First-principles data

copper gallium telluride in P-4m2, #115 by r²SCAN+rVV10 => magnetic moment per atom 0.00 Bohr magnetons per atom
Ga2Se5 in P-1 by HSE06 => computed E_gap 2.27 eV